Computed values

## (001)-oriented tetragonal InAu2Mg7 surface (I4/mmm, #139)
the study of adsorption in BEEF-vdW (on RPBE's structures) results
BEEF-vdW ensemble spread of the Cl* binding energy: 0.27 eV

## Na2Ag4In3 (P-3m1), (10-10) surface, slab: large
the study of adsorption in BEEF-vdW (on RPBE's structures) results
BEEF-vdW ensemble spread of the Cl* binding energy: 0.23 eV